crystal  space group  theory  result  measured
Nb2O5  C2/m  HSE06  computed minimum direct band gap 4.14 eV  Nb2O5 (orthorhombic, Pbam): band gap 3.5 eV
rhombohedral AgAsO3  R-3  r²SCANh  computed minimum direct band gap 1.98 eV; crystallographic density D_x 6.49 g/cm³  -